First-principles data

compound  system  theory  remark  transition-state energy referenced to the reactants at infinite separation [eV]  reaction energy to the adsorbed products, relative to the separated reactants [eV]  E(separated products) − E(separated reactants), with the surface annealed [eV]
bare Ru(0001) surface  reaction C4H10O3P* + H2 → BuPO3H2 + H* at a full inhibitor layer of butylphosphonic acid (bound by BuPO3H2 → PC4H10O3* + ½ H2; 5.7 per nm²), 1.57 nm² surface unit cell  RPBE//r²SCAN+rVV10  r2SCAN+rVV10 missed its lab check on layers' densities and losses  1.16  0.87  -2.47